Calculated properties

An interstitial hydrogen atom in cubic TeZn (net spin 1 μB at charge 0 and 0 μB at charge -1) was studied in DFT-r2SCAN (remark: one charge is never the lowest (negative U); from an extrapolated curve; such values missed their lab check), where its Franck–Condon relaxation energy in charge state 0 after a vertical transition from charge state -1 equals 1.00 eV.
Within r²SCAN+rVV10, the reaction Zn-O + CH3OH → Zn-OCH3 + H-O of one molecule with one Zn-O bond in a-Zn₂SiO₄ (at one 1.97 Å bond picked as typical, with the attacked Zn bonded to 4 O, and the leaving O to 1 Si and 2 Zn at angles of 117° and 130° to the bond, in the product) (remark: a learned potential made the glass; other bonds change too) is found to have a Zn–O distance for the scissile bond (attacked to departing atom) of 3.18 angstrom, a d(Zn–O) between the attacked atom and the O from the molecule of 1.94 angstrom, an internuclear distance r from the transferred H to the O of the attacking molecule of 3.10 angstrom and a d(O_leaving–H_transferred) of 0.99 angstrom.
Within r²SCAN+rVV10, the etch step Cl2(g) → Cl (on 1 O) + Cl (on 2 Ga), with the surface's O-Ga formed (Cl2 breaking its Cl-Cl bond) on β-Ga₂O₃(010) surface without terminating groups (1.37 nm² cell) (remark: not checked against measurements; the surface is metastable, as it has a lower form) is found to have an adsorption energy E_ads before reaction (negative = exothermic) of -0.90 eV and an energy change on forming the product from the separated reactants of -1.73 eV.
Within optB86b-vdW on r²SCAN geometries, interstitial Au in RhSi (Pnma) (remark: not checked against measurements; it pushes an atom of Rh off its site) is found to have an Au defect formation energy (reference: elemental bulk Au) of 3.61 eV.
Within HSE06 on r²SCAN geometries, an In atom (with a share of the trapped electrons; neighbours O at 2.00, 2.17, 2.30 and 2.65 Å; nearest metal In at 2.88 Å; 4.3 Å from the defect) at interstitial H (charge -1; as a hydroxyl; nearest metals In at 2.7 Å, In at 2.8 Å, In at 2.8 Å, In at 3.0 Å and In at 3.0 Å) in amorphous In-Ga-Zn-O (In:Ga:Zn = 10:1:1) (remark: such values missed their lab check, which had only other elements; a learned potential made the glass; metals trap two of the electrons, and in HSE06 such forms are almost never as stable as charge +1; includes a lasting rearrangement of the glass; the sign means little, as η is near 1) is found to have a ¹¹⁵In NMR quadrupolar coupling parameter C_Q of -348 MHz and a quadrupole asymmetry parameter η of 0.91.
Si–O scission in SiO₂ by F⁻(aq) with NH₄⁺(aq) (cluster model: Si(OSiH₃)₃-OSiH₃) (3 further explicit waters, etchant at 1 mol/L, its parts already together, associative path) was studied in LC-ωPBE-D3(BJ)/SMD//B3LYP-D4 (remark: this method missed its lab check), where its ΔG of the reactant complex vs. separated reactants (25 °C) equals 37.5 kJ/mol, its Gibbs free energy of the first transition state (Si-F bond formation) relative to the separated reactants at 25 °C equals 47.8 kJ/mol, its ΔG_IM relative to the sum of the isolated reactants (adduct intermediate, T = 25 °C) equals 31.9 kJ/mol, its Gibbs energy of the Si–O cleavage transition state (TS2) at 25 °C measured from the reactants at infinite separation equals 83.0 kJ/mol and its relative Gibbs energy of the post-reaction complex (25 °C, separated reactants as zero) equals 48.2 kJ/mol.
Within RPBE on rescaled r²SCAN geometries, the Ti-O pair (Ti on Rh's site and interstitial O) in Rh (Fm-3m) (108-site supercell) (remark: not checked against measurements; the interaction reaches far, so further shells and periodic images may matter) is found to have a maximum binding energy among the configurations examined (attraction positive) of 0.797 eV.
SiF4 adsorbed on Ru/Si-terminated CsCl-type RuSi(110) precovered with 3.1 Cl per nm² (0.97 nm² cell) was studied in rev-vdW-DF2, where its longest fluorine-silicon bond length in the adsorbate equals 1.58 angstrom.
The hafnium-vacancy pair (Hf(Y)–V(Y)) in C-type O₃Y₂ (charge -1, spin 1/2, on the Y site with 6 O at a mean 2.28 Å and the Y site with 6 O at a mean 2.28 Å, about C1 symmetry, nucleus: O with 4 Y at 2.26 to 2.33 Å, 2.79 Å from the atom with the most spin) was studied in r²SCAN on HSE06 geometries (remark: this charge is never the stable one; in a test radical the isotropic part was over 25% off the all-electron value), where its ¹⁷O isotropic hyperfine coupling constant equals -9.64 MHz and its anisotropic part b of the ¹⁷O hyperfine interaction (A∥ = a_iso + 2b) equals -9.99 MHz.
The reaction Al(CH3COO)2* + F* + CH3COOH(g) → Al(CH3COO)3* + HF(g) at a top Al atom (originally bonded to 3 O and 3 F) on fluorine-passivated α-Al₂O₃(0001) with 15.3 fluorine atoms per nm² (1.37 nm² cell) was studied in ωB97M-V//r²SCAN+rVV10 (remark: not checked against measurements), where its ΔE of ligand uptake equals -0.20 eV.
Within RPBE on r²SCAN geometries, palladium incorporated on the titanium sublattice in titanium silicide TiSi (Pnma, orthorhombic) (rich limits set by the pure elements or spontaneous vacancies, ignoring other compounds) (remark: not checked against measurements) is found to have a heat of solution of bulk palladium at the Ti-rich limit of 1.73 eV and a heat of solution of bulk palladium at the Si-rich limit of 0.25 eV.
Within DFT-r2SCAN, an O atom (bonded to 2 Ga and 2 Zn; to 2 Ga and 1 Zn without the defect; 2.42 Å from the defect) at interstitial H (charge -1; as H on metal; nearest metals Ga at 1.7 Å, Zn at 1.7 Å, Ga at 2.4 Å, In at 2.9 Å and In at 2.9 Å) in amorphous In-Ga-Zn-O (In:Ga:Zn = 3:2:1) (remark: such values missed their lab check; a learned potential made the glass; usually not the lowest form at this charge; the sign means little, as η is near 1) is found to have a NQCC C_Q for ¹⁷O of 3.89 MHz and a quadrupole asymmetry parameter η of 0.95.
Within ωB97X-D3(BJ), the reactant complex of the gas-phase ligand exchange Ga(CH3)3 + Si(CH3)3(N(CH3)2) → Ga(N(CH3)2)(CH3)2 + Si(CH3)4 (singlet) is found to have a Si-C bond distance (bond that forms during the reaction) of 3.67 angstrom and a Mayer bond order (MBO) of the Si–C bond created during the reaction of 0.03.
The removal of one surface atom as RuF3(g) on initially bare Ru(10-10), after adsorbing 17.4 F per nm² (0.92 nm² cell) was studied in r²SCAN+rVV10 (remark: not checked against measurements; a rebuilt layer, which a real surface needn't reach; an upper bound; its electronic state is in doubt; r2SCAN+rVV10's magnetism here may be an artefact), where its E_removal (easiest site found, any ligands from the surface) equals 2.49 eV.
Within DFT-r2SCAN, a Ga atom (with a share of the trapped electrons; neighbours O at 1.86, 1.90 and 1.93 Å; nearest metal Ga at 2.39 Å; 2.55 Å from the defect) at interstitial H (charge -1; as a hydroxyl; nearest metals Ga at 2.3 Å, Ga at 2.5 Å, Ga at 2.6 Å, Zn at 2.6 Å and In at 2.6 Å) in amorphous In-Ga-Zn-O (In:Ga:Zn = 2:1:2) (remark: such values missed their lab check; a learned potential made the glass; metals trap two of the electrons, and in HSE06 such forms are almost never as stable as charge +1; includes a lasting rearrangement of the glass) is found to have a nuclear quadrupole coupling constant C_Q of ⁷¹Ga of 21.4 MHz and a quadrupole asymmetry parameter η of 0.79.
Ca on Hf's site next to W on Hf's site in monoclinic HfO2 (P21/c) (charge 0, atom: O with 1 W at 1.83 Å, 1 Hf at 2.19 Å and 1 Ca at 2.42 Å, 1.8 Å from the defect) was studied in DFT-r2SCAN, where its net Bader charge on O in the ground state equals -1.11 e and its change in O Bader charge relative to the perfect crystal equals 0.18 e.
HF₂⁻(aq) cleavage of the Si-C linkage of SiF₃-CH=CH₂, a cluster representing a low-k film as made or after plasma (3 further explicit waters, etchant at 1 mol/L, associative path) was studied in r²SCAN-D4/SMD//B3LYP-D4 (remark: this method missed its lab check), where its ΔG of the reactant complex vs. separated reactants (25 °C) equals 22.0 kJ/mol, its ΔG of the first intermediate (adduct) vs. separated reactants at 25 °C equals -11.6 kJ/mol, its G(TS2) − G(separated reactants) for the Si–F bond-forming and H-transfer step at 25 °C equals 14.5 kJ/mol, its ΔG of the second intermediate vs. separated reactants (adduct, 25 °C) equals 4.5 kJ/mol, its G_rel(TS3) referenced to separated reactants, Si-C bond cleavage plus H transfer, 25 °C equals 54.2 kJ/mol and its relative Gibbs energy of the post-reaction complex (25 °C, separated reactants as zero) equals -135.0 kJ/mol.
Within RPBE on r²SCAN geometries, amorphous Ir₄₅Ta₅₅ with one Ir atom replaced by Ta (mean over sites) (remark: not checked against measurements; a learned potential made the glass; only 2 sites gave a value) is found to have an E_sub with μ_Ta and μ_Ir set to the bulk elements of 0.90 eV.
The etch step *WOF2 + *F → WOF3(g) (the W is an adatom, and takes F from the terrace) on W(110) at a terrace loading of 0.9 F/nm² (1.13 nm² cell) was studied in rev-vdW-DF2//r²SCAN+rVV10 (remark: not checked against measurements; the open-shell product is less sure; the saddle may be that of another motion), where its overall barrier height with desorption, max(E_j − E_i) for state j after state i equals 4.43 eV.
Within DFT-r2SCAN, an O atom (bonded to 1 In and 3 Zn; 3.21 Å from the defect) at an O vacancy holding one H (charge +1; as H on metal; the missing O was bonded to 3 In and 1 Zn; nearest metals In at 2.1 Å, In at 2.2 Å, In at 2.6 Å, Zn at 3.3 Å and In at 3.4 Å) in non-crystalline In-Zn oxide of metal composition In:Zn = 5:1 (remark: not checked against measurements; a learned potential made the glass; without the cell's charged background, about 0.2 eV higher per unit of positive charge; with the core hole its sign may differ) is found to have an O 1s binding energy shift without final-state effects, relative to the O average in the defect-free film of 0.02 eV and an initial-state ΔBE(O 1s) vs. the same atom without the defect of -0.07 eV.
The arsenic-carbon pair (As(Si)–Cᵢ) in 4H-CSi (4H polytype, charge 0, Cs symmetry, local vibrational mode: the 2nd highest of 2, mostly of atoms other than the defect's C, in a phonon gap) was studied in DFT-r2SCAN (remark: its lab check passed, but had no case like this), where its vibrational frequency in the harmonic approximation equals 717 cm^-1.
Al(C₂H₅)F* dissociation into AlF* and C₂H₅* on the Al/Ru-terminated RuAl(110) surface was studied in harmonic transition-state theory on rev-vdW-DF2 (remark: this method missed its lab check on barriers), where its log10(k_f/s⁻¹) at 200 °C equals 11.4, its log10(k_f/s⁻¹) at 300 °C equals 11.5, its log10(k_f/s⁻¹) at 400 °C equals 11.6 and its log10 of the reverse reaction rate per site in s⁻¹ at unit coverages and 300 °C equals 8.5.
Within r²SCAN+rVV10, the band of the up-and-down vibration of H bonded to three Mo (mixed with the in-plane vibration of H bonded to three Mo; the lower in wavenumber of 2 such; one mode per cell) at the reacting site before the step SiH2* → SiH* + H* (earlier: SiH4 dissociates at its bond to H, then the fragment gives H to the face) on pristine Mo(110) slab (1.1 nm² cell) (remark: such values missed their lab check in r2SCAN+rVV10) is found to have a vibrational frequency in the harmonic approximation of 1131 cm^-1 and a harmonic frequency of the deuterated isotopologue (D replacing H) of 801 cm^-1.
Within r²SCAN+rVV10, the etch step (*O)2SiCl2 + HCl(g) + H2O(g) → (*O)SiCl3 + *OH + H2O(g) (HCl breaking the Si-O back bond, with H2O as the proton's relay) on α-quartz SiO₂(0001) with a geminal silanol density of 9.7 nm⁻² (1.44 nm² cell) is found to have a calculated thin-slab bandgap (before the etch step, surface states included) of 6.25 eV and a calculated HOMO–LUMO gap of the thin slab after the step (including surface states, any gaseous product removed) of 6.32 eV.
Within r²SCAN+rVV10 on r²SCAN geometries, the recoil ejection of Al from the surface of initially bare NiAl(110), then modified (added Cl: 4.3 per nm²) (kick along the outward normal to the Al atom, which has 6 Al-Ni, 4 Al-Al and 1 Al-Cl bonds to the surface and lies 1.92 Å below the highest atom, 0.92 nm² cell at 0 K) (remark: not checked against measurements) is found to have a vertical dissociation energy for removing a neutral aluminum atom at fixed geometry of 6.06 eV.
Within DFT-PBEsol, polar orthorhombic (Pca21) HfO2 with Mg on 6.25% of the cation sites and W on 6.25% of the cation sites (stress-free, one quasi-random Hf28Mg2W2O64 cell, uniform polarization reversal with the polar and spacer layers swapping roles) (remark: the same calculation in r2SCAN+rVV10 missed its lab check; real films switch at far lower fields) is found to have an intrinsic coercive field from the maximum slope of the switching path, forward of 15.5 MV/cm and a backward intrinsic coercive field (maximum-slope estimate from the switching path) of 13.5 MV/cm.
Within r²SCAN+rVV10, polar orthorhombic (Pca21) Hf0.5Zr0.5O2 with Ba on 6.25% of the cation sites and compensating vacancies on 3.12% of the O sites ((001) film at 0% biaxial strain, one quasi-random Hf15Zr15Ba2O62 cell, uniform polarization reversal with oxygen crossing the cation planes, through Pbcm) is found to have a mean anion–cation relative displacement of 0.646 angstrom and an effective charge per anion over the polarisation reversal path of -2.04 e.
the first transition state in the aqueous oxidation of the Si-Si bond of SiH2(OH)-SiH3 (a cluster model of silicon) by H2O2 with NH3 (3 further explicit waters, etchant at 1 mol/L, its parts already together, multistep oxidation; at this point: Si-O forms and H transfer) was studied in B3LYP-D4/C-PCM, where its Si-Si bond distance (bond to the leaving group) equals 2.346 angstrom, its absolute value of the imaginary frequency equals 777 cm^-1, its length of the forming Si–O bond equals 2.504 angstrom and its angle of the bond being formed to the leaving-group bond equals 77 °.
the reaction Ir(hfac)(CO)2* → Ir(hfac)(CO)* + CO* on Ir(211) precovered with 1.1 hfac per nm² (1.82 nm² cell, hfac: hexafluoroacetylacetonate) was studied in harmonic transition-state theory on r²SCAN+rVV10//rev-vdW-DF2 (remark: the same calculation in rev-vdW-DF2 missed its lab check on clean surfaces' barriers; may be too fast, as any rise to the separated fragments isn't counted), where its log10(k_f/s⁻¹) at 200 °C equals 12.6, its log10(k_f/s⁻¹) at 300 °C equals 12.6, its log10(k_f/s⁻¹) at 400 °C equals 12.6 and its log10 of the reactive sticking probability at 300 °C, assuming no blocking by the layer equals 0.0.
Within DFT-HSE06, a Si vacancy near the SiO₂/Si₀.₇₅Ge₀.₂₅(110) interface (Si₀.₇₅Ge₀.₂₅ strained to Si) (4.7 Å into the Si0.75Ge0.25 from interface 1, at a site bonded to 1 Ge + 3 Si) (remark: one site in one model) is found to have a net spin magnetic moment in charge state -1 of 1 μB, a shortest Si–Si internuclear distance across the vacancy with defect charge q = -1 of 2.76 angstrom and a Hirshfeld spin on the main spin-bearing atom, Si, q = -1 of 0.23 μB.
Within DFT-PBEsol, isolated Co_ad on Al(111) (biaxial tension, ε = 3%) (remark: the same calculation in r2SCAN+rVV10 missed its lab check on metal adatoms; the adatom is metastable, as it's lower once it enters or rearranges the surface; it's partly embedded in the top layer) is found to have an E_ad, free-atom reference (negative for exothermic adsorption) of -4.871 eV.
Within ωB97M-V//ωB97X-D3(BJ), the reactant complex of the gas-phase abstraction Cu(P(CH3)3)(acac) + Cl → Cu(P(CH2)(CH3)2)(acac) + HCl (doublet; acac: acetylacetonate) (remark: not checked against measurements) is found to have an enthalpy at 298 K with respect to the infinitely separated reactants of -228.8 kJ/mol.